Simulation summary

formula  symmetry  case  theory  remark  γ_surf [J/m^2]
PtAgO2(001) surface  P2/m, monoclinic  19.5 Å film  r2SCAN+SOC  doubtful: it includes the strain energy of another functional's geometry  0.67